We ran r2SCAN meta-GGA on the C 1s XPS peak of Ta4C3N [Pm-3m] (reference: graphite, in space group 194) and found that its binding energy from the Fermi level is 283.05 eV, its binding energy shift is -1.35 eV, its initial state part of the shift is -0.11 eV and its screening part of the shift is -1.25 eV.
We ran r2SCAN meta-GGA on the Ta 4f XPS peak of gamma′-Co3Ta (reference: tantalum, in space group 229) and found that its binding energy from the Fermi level is 22.62 eV, its binding energy shift is 1.02 eV, its initial state part of the shift is 0.76 eV and its screening part of the shift is 0.26 eV.
We ran r2SCAN meta-GGA on the Si 2p XPS peak of PdNi3Si4 [P2_1/m] (reference: silicon, in space group 227) and found that its binding energy from the Fermi level is 99.42 eV, its binding energy shift is 0.63 eV, its initial state part of the shift is 1.04 eV and its screening part of the shift is -0.40 eV.
We ran r2SCAN meta-GGA on the Si 2p XPS peak of Hf2Si [I4/mcm] (reference: silicon, in space group 227) and found that its binding energy from the Fermi level is 98.22 eV, its binding energy shift is -0.57 eV, its initial state part of the shift is -0.38 eV and its screening part of the shift is -0.19 eV.
We ran r2SCAN meta-GGA on the Mg 2p XPS peak of Mg5CaSr6 [Cmmm] (reference: magnesium, in space group 194) and found that its binding energy from the Fermi level is 49.24 eV, its binding energy shift is -0.26 eV, its initial state part of the shift is -0.05 eV and its screening part of the shift is -0.21 eV.
We ran r2SCAN meta-GGA on the Rh 3d XPS peak of spinel Rh2CuSe4 (reference: rhodium, in space group 225) and found that its binding energy from the Fermi level is 307.34 eV, its binding energy shift is 0.14 eV, its initial state part of the shift is -0.38 eV and its screening part of the shift is 0.51 eV.
We ran r2SCAN meta-GGA on the Pd 3d XPS peak of In2CuPd4La [R-3m] (reference: palladium, in space group 225) and found that its binding energy from the Fermi level is 336.29 eV, its binding energy shift is 1.21 eV, its initial state part of the shift is 0.49 eV and its screening part of the shift is 0.72 eV.
When the C 1s XPS peak of Ti4CN3 [Pm-3m] is calculated with HSE06 hybrid DFT, the binding energy from the Fermi level is 281.85 eV.
We ran r2SCAN meta-GGA on the N 1s XPS peak of Zr8C3N2 [C2/m] (reference: TiN, in space group 225) and found that its binding energy from the Fermi level is 396.98 eV, its binding energy shift is -0.19 eV, its initial state part of the shift is -0.19 eV and its screening part of the shift is 0.00 eV.